Calculated properties

* Mo₂WTe₂O₁₅ [Cc]: DFT (r2SCAN) crystal density 5.90 g/cm³, energy above the lowest-energy combination of other phases 24 meV per atom
* Ti₃MgN₄ [Pm3̄m]: DFT (r2SCAN) crystal density 4.90 g/cm³, cohesive energy 6.13 eV per atom, Fermi-level density of states 0.241 per eV per atom
* Li2PbGeS4 [P4122]: DFT (r2SCAN) crystal density 4.54 g/cm³, energy above the lowest-energy combination of other phases 181 meV per atom, cohesive energy 3.48 eV per atom; vs lab value: Li2PbGeS4 (tetragonal, I-42m): density = 4.244 g/cm³ (173 K, calculated from X-ray cell)
* Ba₃BO₃As [P6₃/mmc]: DFT (r2SCAN) crystal density 4.91 g/cm³, energy above the lowest-energy combination of other phases -42 meV per atom, cohesive energy 5.50 eV per atom
* Au₂MgLi [Fm3̄m]: DFT (r2SCAN) crystal density 10.85 g/cm³, energy above the lowest-energy combination of other phases -6 meV per atom, cohesive energy 3.11 eV per atom, Fermi-level density of states 0.26 per eV per atom
* NaGaCr2O8 [C2/m]: DFT (r2SCAN) crystal density 3.43 g/cm³, energy above the lowest-energy combination of other phases -32 meV per atom, cohesive energy 4.73 eV per atom
* HfO2 [Pbcn]: DFT (r2SCAN) crystal density 9.51 g/cm³, energy above the lowest-energy combination of other phases 27 meV per atom, cohesive energy 7.79 eV per atom; vs lab value: HfO2 (phase not stated): density = 10.2 g/cm³, cohesive energy = 7.815 eV per atom (heats of formation)
* Sn₂Mg₂Li [R3̄m]: DFT (r2SCAN) crystal density 4.16 g/cm³, cohesive energy 2.42 eV per atom, Fermi-level density of states 0.299 per eV per atom
* Hf₃Cl₁₀ [Cm]: r²SCAN+rVV10 crystal density 4.50 g/cm³, energy above the lowest-energy combination of other phases 129 meV per atom, cohesive energy 4.53 eV per atom
* AcOI [P4/nmm]: r²SCAN+rVV10 crystal density 7.35 g/cm³, energy above the lowest-energy combination of other phases -191 meV per atom, cohesive energy 5.82 eV per atom
* NbK₃O₂Br₄ [Amm2]: r²SCAN+rVV10 crystal density 3.63 g/cm³, energy above the lowest-energy combination of other phases 53 meV per atom, cohesive energy 4.20 eV per atom
* OsRuSi₂ [Fm3̄m]: DFT (r2SCAN) crystal density 11.53 g/cm³, energy above the lowest-energy combination of other phases 17 meV per atom, cohesive energy 6.41 eV per atom, Fermi-level density of states 0.12 per eV per atom
* RaRh2Ge2 [I4/mmm]: DFT (r2SCAN) crystal density 8.52 g/cm³, energy above the lowest-energy combination of other phases -118 meV per atom, cohesive energy 4.77 eV per atom, Fermi-level density of states 0.25 per eV per atom
* Ti₇Nd₄O₂₀ [P2/c]: DFT (r2SCAN) crystal density 5.06 g/cm³
* γ-InSe: rev-vdW-DF2 crystal density 5.39 g/cm³, energy above the lowest-energy combination of other phases -22 meV per atom; vs lab value: density = 5.59 g/cm³ (rhombohedral)
* ZrIBr [P2₁/m]: PBE+D3 crystal density 5.84 g/cm³
* RuTcTiSb [F4̄3m]: r²SCAN+rVV10 crystal density 9.51 g/cm³, energy above the lowest-energy combination of other phases 583 meV per atom, cohesive energy 5.21 eV per atom, Fermi-level density of states 0.91 per eV per atom
* MnS [P6₃/mmc]: r²SCAN+rVV10 crystal density 4.27 g/cm³, energy above the lowest-energy combination of other phases 9 meV per atom, cohesive energy 4.37 eV per atom; vs lab value: MnS (Fm-3m): cohesive energy = 773 kJ/mol (heats of formation); MnS (α, green, cubic, Fm-3m): density = 4.06 g/cm³
* LaAsO₄ [I4₁/a]: DFT (r2SCAN) crystal density 5.77 g/cm³, energy above the lowest-energy combination of other phases 8 meV per atom, cohesive energy 5.63 eV per atom
* HfIrSi [Pnma]: DFT (r2SCAN) crystal density 14.07 g/cm³, energy above the lowest-energy combination of other phases -116 meV per atom, cohesive energy 7.21 eV per atom, Fermi-level density of states 0.58 per eV per atom
* PdZr₂H₂ [I4/mmm]: DFT (r2SCAN) crystal density 7.47 g/cm³, energy above the lowest-energy combination of other phases 60 meV per atom, Fermi-level density of states 0.68 per eV per atom
* RbBrClF [Cm]: r²SCAN+rVV10 crystal density 3.08 g/cm³, energy above the lowest-energy combination of other phases 35 meV per atom, cohesive energy 2.68 eV per atom
* TaVO5 [P4/n]: DFT (r2SCAN) crystal density 5.70 g/cm³, cohesive energy 6.64 eV per atom
* ScKS₂ [R3̄m]: DFT (r2SCAN) crystal density 2.67 g/cm³, energy above the lowest-energy combination of other phases -87 meV per atom, cohesive energy 4.73 eV per atom